Relaxed structures from a DFT study of these cases:
- the reaction La* + dmpe(g) → La(dmpe)* (dmpe = 1,2-bis(dimethylphosphino)ethane) at a top La atom (originally bonded to 8 Cl) on LaCl3(10-10)
- the reaction La(dmpe)* + 3 Cl* → La vacancy + LaCl3(dmpe)(g) (dmpe = 1,2-bis(dimethylphosphino)ethane) at a top La atom (originally bonded to 8 Cl) on LaCl3(10-10)
- the reaction La* + 3 Cl* → La vacancy + LaCl3(g) at a top La atom (originally bonded to 8 Cl) on LaCl3(10-10)
- the reaction La* + 3 Cl* + dmpe(g) → La vacancy + LaCl3(dmpe)(g) (dmpe = 1,2-bis(dimethylphosphino)ethane) at a top La atom (originally bonded to 8 Cl) on LaCl3(10-10)
- the etch reaction LaCl3(s) + dmpe(g) → LaCl3(dmpe)(g) (dmpe = 1,2-bis(dimethylphosphino)ethane) of bulk LaCl3 (P63/m)
- a top La atom (originally bonded to 8 Cl) carrying 1 dmpe (dmpe = 1,2-bis(dimethylphosphino)ethane) on LaCl3(10-10)

They can include metastable forms and reference structures, such as a clean host or a free molecule. Learned potentials proposed many of the starting structures, and made any amorphous part.

A slab (C6Cl72H16La24P2), relaxed in r2SCAN+rVV10 with the first 24 atoms held:
120
Lattice="14.9225 0 0 7.4612 13.1115 0 0 0 32.5" pbc="T T F"
Cl 4.605 1.092 6.001
Cl 12.065 1.092 6
Cl 4.604 5.463 6
Cl 12.065 5.463 6
Cl 12.065 9.834 6
Cl 19.526 9.833 6.001
Cl 1.692 1.092 7.381
Cl 9.152 1.092 7.381
Cl 9.153 5.463 7.381
Cl 16.614 5.463 7.381
Cl 9.153 9.833 7.381
Cl 16.614 9.833 7.381
La 3.735 3.277 7.649
La 11.196 3.277 7.649
La 11.196 7.648 7.649
La 18.657 7.647 7.649
La 11.196 12.018 7.649
La 18.657 12.018 7.649
Cl 6.613 3.278 7.957
Cl 14.074 3.277 7.956
Cl 6.613 7.648 7.957
Cl 14.074 7.648 7.956
Cl 14.074 12.018 7.957
Cl 21.535 12.018 7.956
Cl 4.499 1.096 9.487
Cl 11.957 1.091 9.481
Cl 4.499 5.458 9.486
Cl 11.957 5.464 9.481
Cl 11.958 9.839 9.486
Cl 19.42 9.828 9.486
La 7.433 1.097 9.778
La 14.884 1.093 9.762
La 7.434 5.455 9.778
La 14.884 5.463 9.764
La 7.428 9.827 9.766
La 14.888 9.838 9.768
Cl 1.927 3.277 9.97
Cl 9.405 3.276 9.971
Cl 9.4 7.646 9.969
Cl 16.852 7.648 9.97
Cl 9.391 12.021 9.969
Cl 16.86 12.02 9.972
Cl 6.312 3.276 11.403
Cl 13.719 3.279 11.38
Cl 6.3 7.631 11.384
Cl 13.732 7.65 11.377
Cl 13.757 12.034 11.389
Cl 21.194 12.018 11.372
Cl 1.149 1.099 12.464
Cl 8.656 1.099 12.493
Cl 8.658 5.453 12.485
Cl 16.066 5.458 12.46
Cl 8.637 9.834 12.462
Cl 16.091 9.834 12.468
Cl 20.438 9.797 13.839
Cl 5.541 1.111 13.904
Cl 12.962 1.08 13.914
Cl 5.542 5.443 13.893
Cl 12.966 5.484 13.931
Cl 12.974 9.861 13.859
La 7.546 3.278 14.134
La 14.907 3.275 14.063
La 7.514 7.637 14.086
La 14.918 7.656 14.065
La 7.457 12.016 14.056
La 14.964 12.029 14.094
Cl 17.867 7.616 14.337
Cl 10.403 12.054 14.348
Cl 2.937 3.271 14.362
Cl 10.426 7.654 14.402
Cl 17.875 12.012 14.406
Cl 10.432 3.281 14.477
Cl 0.817 1.087 15.907
Cl 8.304 1.06 15.947
Cl 8.307 5.492 15.931
Cl 15.755 5.468 15.864
Cl 15.75 9.814 15.886
Cl 8.282 9.856 15.876
La 18.628 9.795 16.144
La 3.704 1.101 16.185
La 3.718 5.455 16.171
La 11.154 9.865 16.158
La 11.215 1.077 16.349
La 11.229 5.483 16.366
Cl 20.67 11.937 16.43
Cl 5.742 3.278 16.509
Cl 13.233 3.271 16.459
Cl 5.746 7.644 16.472
Cl 13.217 7.74 16.497
Cl 13.199 12.02 16.482
Cl 17.746 7.605 17.848
Cl 2.794 3.286 17.86
Cl 10.164 3.292 17.9
Cl 10.233 7.785 17.864
Cl 17.764 11.859 17.902
Cl 10.276 12.056 17.861
H 15.122 4.904 18.566
H 14.824 6.631 18.711
H 22.112 13.089 18.914
H 14.224 2.865 19.025
P 12.801 5.372 19.141
P 12.546 1.153 19.202
C 14.605 5.66 19.155
H 20.807 11.987 19.352
C 21.24 12.965 19.559
C 13.484 2.633 19.794
H 12.366 7.626 19.9
C 12.659 3.867 20.205
H 14.983 5.638 20.18
H 11.594 3.639 20.279
C 12.234 6.636 20.334
H 10.5 1.586 20.446
C 11.336 0.895 20.549
H 11.172 6.506 20.541
H 18.407 12.992 20.471
H 21.553 13.011 20.604
H 14.051 2.283 20.662
H 12.979 4.187 21.201
H 12.803 6.566 21.264
H 11.806 1.03 21.526

A slab (C6Cl72H16La24P2), relaxed in r2SCAN+rVV10 with the first 24 atoms held:
120
Lattice="14.9225 0 0 7.4612 13.1115 0 0 0 32.5" pbc="T T F"
Cl 4.605 1.092 6.001
Cl 12.065 1.092 6
Cl 4.604 5.463 6
Cl 12.065 5.463 6
Cl 12.065 9.834 6
Cl 19.526 9.833 6.001
Cl 1.692 1.092 7.381
Cl 9.152 1.092 7.381
Cl 9.153 5.463 7.381
Cl 16.614 5.463 7.381
Cl 9.153 9.833 7.381
Cl 16.614 9.833 7.381
La 3.735 3.277 7.649
La 11.196 3.277 7.649
La 11.196 7.648 7.649
La 18.657 7.647 7.649
La 11.196 12.018 7.649
La 18.657 12.018 7.649
Cl 6.613 3.278 7.957
Cl 14.074 3.277 7.956
Cl 6.613 7.648 7.957
Cl 14.074 7.648 7.956
Cl 14.074 12.018 7.957
Cl 21.535 12.018 7.956
Cl 4.501 1.092 9.486
Cl 11.953 1.092 9.473
Cl 4.5 5.457 9.485
Cl 11.956 5.467 9.485
Cl 11.962 9.838 9.485
Cl 19.417 9.829 9.486
La 7.432 1.092 9.778
La 14.883 1.091 9.769
La 7.434 5.454 9.77
La 14.885 5.458 9.766
La 7.423 9.838 9.767
La 14.896 9.841 9.768
Cl 1.931 3.274 9.97
Cl 9.401 3.272 9.974
Cl 9.393 7.649 9.975
Cl 16.856 7.647 9.973
Cl 9.392 12.021 9.971
Cl 16.862 12.024 9.974
Cl 6.3 3.268 11.394
Cl 13.718 3.262 11.367
Cl 6.283 7.627 11.376
Cl 13.749 7.669 11.372
Cl 13.762 12.028 11.394
Cl 21.179 12.033 11.369
Cl 1.14 1.091 12.478
Cl 8.646 1.093 12.517
Cl 8.649 5.439 12.488
Cl 16.059 5.438 12.458
Cl 8.592 9.859 12.462
Cl 16.116 9.855 12.484
Cl 12.947 5.476 13.81
Cl 20.406 9.824 13.822
Cl 5.52 1.094 13.906
Cl 5.519 5.431 13.879
Cl 12.98 9.858 13.868
Cl 12.947 1.09 13.969
La 14.87 3.248 14.08
La 7.5 3.273 14.117
La 7.475 7.649 14.057
La 14.938 7.646 14.054
La 14.962 12.02 14.11
La 7.403 12.05 14.088
Cl 17.867 7.584 14.315
Cl 10.401 7.712 14.308
Cl 2.919 3.256 14.366
Cl 10.374 12.042 14.364
Cl 10.369 3.2 14.575
Cl 17.832 12.092 14.58
Cl 0.805 1.093 15.942
Cl 8.297 5.502 15.897
Cl 15.726 5.458 15.876
Cl 8.261 9.84 15.88
Cl 15.755 9.791 15.893
Cl 8.206 1.091 16.018
La 11.199 5.546 16.123
La 18.657 9.749 16.132
La 3.673 1.092 16.182
La 3.681 5.433 16.172
La 11.14 9.859 16.163
Cl 5.751 7.613 16.448
Cl 13.213 7.68 16.441
Cl 5.729 3.287 16.509
Cl 13.197 3.324 16.451
Cl 13.18 11.998 16.48
Cl 20.653 11.981 16.48
La 11.043 1.095 16.695
Cl 17.76 7.57 17.84
Cl 10.301 7.726 17.832
Cl 2.805 3.255 17.874
Cl 10.277 12.039 17.875
Cl 10.494 3.725 18.065
Cl 17.921 11.563 18.073
H 6.979 0.054 18.771
H 14.699 2.194 18.939
H 7.545 2.87 19.068
H 15.585 11.911 19.243
H 21.678 12.486 19.232
P 9.105 1.036 19.322
P 12.575 1.134 19.398
H 13.493 3.371 19.461
C 15.229 12.91 19.479
C 13.889 2.372 19.648
C 8.179 2.514 19.883
H 20.162 11.872 19.889
C 20.863 12.705 19.924
H 8.854 3.323 20.151
H 14.815 12.928 20.49
H 7.552 2.256 20.74
H 14.281 2.315 20.666
H 11.208 2.565 20.747
C 10.159 0.665 20.793
C 11.442 1.498 20.807
H 17.853 12.709 20.761
H 21.265 12.812 20.934
H 9.577 0.844 21.703
H 11.997 1.341 21.738

A molecule (C6Cl3H16LaP2), relaxed in r2SCAN+rVV10:
28
C6Cl3H16LaP2
La -1.767 -1.35 1.607
Cl 0.475 -1.692 2.977
Cl -2.759 -3.252 0.05
Cl -3.395 0.504 2.602
P 0.376 -1.516 -0.587
C 1.558 -2.898 -0.481
C -0.178 -1.59 -2.326
C 1.473 -0.035 -0.556
C 0.666 1.262 -0.661
P -0.648 1.35 0.632
C -1.679 2.752 0.096
C 0.234 2.026 2.08
H 1.014 -3.836 -0.594
H 2.022 -2.889 0.506
H 2.326 -2.832 -1.254
H 0.665 -1.584 -3.021
H -0.836 -0.75 -2.553
H -0.758 -2.503 -2.46
H 2.216 -0.098 -1.357
H 2.013 -0.075 0.395
H 0.164 1.317 -1.631
H 1.318 2.138 -0.592
H -1.079 3.651 -0.063
H -2.202 2.5 -0.827
H -2.426 2.94 0.868
H 0.986 1.314 2.419
H 0.705 2.983 1.843
H -0.484 2.164 2.889

A molecule (C6Cl3H16LaP2), relaxed in r2SCAN+rVV10:
28
C6Cl3H16LaP2
La -2.472 -1.21 0.021
Cl -4.833 -2.357 0.041
Cl -0.578 -3.037 -0.467
Cl -2.744 1.408 0.496
P -0.448 0.287 -1.787
C -0.868 1.796 -2.723
C 0.683 -0.593 -2.918
C 0.712 0.978 -0.525
C 1.217 -0.033 0.509
P -0.023 -0.518 1.791
C -0.009 0.922 2.914
C 0.926 -1.768 2.722
H 0.031 2.339 -3.024
H -1.433 1.528 -3.616
H -1.491 2.435 -2.098
H 1.086 -1.471 -2.414
H 1.497 0.054 -3.253
H 0.125 -0.941 -3.788
H 0.179 1.801 -0.041
H 1.561 1.413 -1.064
H 2.088 0.374 1.033
H 1.533 -0.962 0.027
H -0.612 0.699 3.794
H 1.006 1.173 3.23
H -0.465 1.775 2.411
H 1.909 -1.388 3.008
H 0.381 -2.048 3.624
H 1.042 -2.655 2.1
